First-principles data

| Crystal | Symmetry | Functional | Remark | Magnetic moment per atom [Bohr magnetons per atom] |
|---|---|---|---|---|
| Ni₅Al₆O₁₄ | C2/m | DFT-r2SCAN | - | 0.00 |
| K₂Cu₃S₂F | R3̄m | r²SCAN+rVV10 | - | 0.00 |
| PdBe₄Al | F4̄3m | DFT-r2SCAN | - | 0.00 |
| WRe2 | P63/mmc | optB86b-vdW | - | 0.00 |
| Cu13Al2SnS16 | I-42m | OFR2 | - | 0.00 |
| chalcopyrite CdGeAs2 | I-42d | r²SCAN+rVV10 | - | 0.00 |
| tetragonal Al₂S₃ | - | DFT-r2SCAN | - | 0.00 |
| Ca2Bi | I4/mmm | r²SCAN+rVV10 | - | 0.00 |
| TaWO₃F₃ | R3m | DFT-r2SCAN | - | 0.00 |
| Ta₃C₂N | P6₃/mmc | DFT-r2SCAN | - | 0.00 |
| Cs2RbCuSiTe4 | Cm | DFT-r2SCAN | - | 0.00 |
| SnAs₂ | Pnnm | DFT-r2SCAN | - | 0.00 |
| LaSbSiO₆ | P3̄1c | DFT-r2SCAN | - | 0.00 |
| PbNi2F6 | P-31m | r²SCAN+U | the magnetic order is undecided | 0.00 |
| Zn₂Sn₂AsP₃ | C2 | DFT-HSE06 | - | 0.00 |
| AgPb₂Zn₂V₃O₁₂ | I4₁/acd | r²SCAN+U | - | 0.00 |